HgZnTe2 (R3m)
functional: PET-OMat-S (machine-learned potential)
lowest optical phonon at the zone centre (negative if imaginary): 27.88 cm⁻¹

rhombohedral AgTaO₃ (silver tantalate) (R3̄c, no. 167), +1.5% uniaxial deformation along [0001], cell otherwise fixed
functional: PBEsol
lowest optical phonon at the zone centre (negative if imaginary): 45.39 cm⁻¹
mean electronic relative permittivity: 7.026
long-wavelength refractive index (mean over directions): 2.651

monoclinic ordered Sn₀.₅Si₀.₅C₄ (Cm, no. 8)
functional: PBEsol
lowest optical phonon at the zone centre (negative if imaginary): 162.2 cm⁻¹

orthorhombic HfNbO₈Zr₂ (Pmm2, no. 25)
functional: MACE-MPA-0 (machine-learned potential)
lowest optical phonon at the zone centre (negative if imaginary): -53.45 cm⁻¹

tetragonal GeMg₂N₄Si (I4̄, no. 82)
functional: PBEsol
lowest optical phonon at the zone centre (negative if imaginary): 265.6 cm⁻¹
mean electronic relative permittivity: 4.766
long-wavelength refractive index (mean over directions): 2.183
birefringence (extraordinary less ordinary index): 0.084

orthorhombic ordered Sn₀.₅Si₀.₅O₂ (Cmmm, no. 65)
functional: WC
lowest optical phonon at the zone centre (negative if imaginary): 99.98 cm⁻¹

CuPt-ordered InGaAs2 (R3m)
functional: r²SCAN
lowest optical phonon at the zone centre (negative if imaginary): 53.62 cm⁻¹

FeCo2Ni (R-3m)
functional: PET-OMat-S (machine-learned potential)
lowest optical phonon at the zone centre (negative if imaginary): 82.85 cm⁻¹

Pr2ZnTiO6 (Fm-3m)
functional: PET-OMat-S (machine-learned potential)
lowest optical phonon at the zone centre (negative if imaginary): -265.2 cm⁻¹

trigonal ordered HfS₁.₇₅Se₀.₂₅ (P3m1, no. 156)
functional: PET-MAD-S 1.6+D3(BJ) (machine-learned potential)
lowest optical phonon at the zone centre (negative if imaginary): 14.41 cm⁻¹

PtCo3Ti2Si2 (Pm)
functional: PET-OMat-S (machine-learned potential)
lowest optical phonon at the zone centre (negative if imaginary): 70.51 cm⁻¹

rhombohedral C₅GeSi₅Sn (R3, no. 146), -2% isotropic strain within the (0001) plane
functional: PBE
lowest optical phonon at the zone centre (negative if imaginary): 141.9 cm⁻¹
mean electronic relative permittivity: 9.281
long-wavelength refractive index (mean over directions): 3.046

trigonal Al₂BNP₂ (P3m1, no. 156)
functional: PET-MAD-S 1.6+D3(BJ) (machine-learned potential)
lowest optical phonon at the zone centre (negative if imaginary): 102.3 cm⁻¹

CuPt-ordered Ga₀.₅Al₀.₅As, +3% uniaxial deformation along [11̄00], cell otherwise fixed
functional: PET-OMat-S (machine-learned potential)
lowest optical phonon at the zone centre (negative if imaginary): 66.04 cm⁻¹

cubic potassium fluorosilicate, +3% (001) biaxial strain, out-of-plane dimension fixed
functional: r²SCAN
lowest optical phonon at the zone centre (negative if imaginary): 34.65 cm⁻¹
mean electronic relative permittivity: 1.817
long-wavelength refractive index (mean over directions): 1.348
birefringence (extraordinary less ordinary index): -0.002
experiment: unstrained K2SiF6 (I1_1 type, Fm-3m): refractive index 1.3391 (at 589 nm)

monoclinic ordered ZnS₀.₇₅Se₀.₂₅ (Pm, no. 6)
functional: PBEsol
lowest optical phonon at the zone centre (negative if imaginary): 56.55 cm⁻¹
mean electronic relative permittivity: 6.303
long-wavelength refractive index (mean over directions): 2.510

trigonal CaCd₂P₂ (P3̄m1, no. 164), P = 3 GPa
functional: PBEsol
lowest optical phonon at the zone centre (negative if imaginary): 83.30 cm⁻¹

orthorhombic CoCuFe₂ (Cmmm, no. 65)
functional: EAM (force field)
lowest optical phonon at the zone centre (negative if imaginary): 91.29 cm⁻¹

cubic Li₂MgTl (Fm3̄m, no. 225)
functional: PBEsol
lowest optical phonon at the zone centre (negative if imaginary): 133.8 cm⁻¹

Ga7PAs5Sb (R3m)
functional: GFN1-xTB (tight binding)
lowest optical phonon at the zone centre (negative if imaginary): 22.74 cm⁻¹

orthorhombic CdS₂TeZn₂ (Imm2, no. 44)
functional: PBE
lowest optical phonon at the zone centre (negative if imaginary): 47.23 cm⁻¹

trigonal AlBaHSi (P3m1, no. 156), +3% (101̄0) biaxial strain, out-of-plane dimension fixed
functional: PET-OMAD-S+D3(BJ) (machine-learned potential)
lowest optical phonon at the zone centre (negative if imaginary): 134.8 cm⁻¹

InGa2As3 (P3m1)
functional: PBEsol
lowest optical phonon at the zone centre (negative if imaginary): 42.11 cm⁻¹

orthorhombic B₅GaN₃P₃ (Amm2, no. 38)
functional: GFN1-xTB (tight binding)
lowest optical phonon at the zone centre (negative if imaginary): -297.9 cm⁻¹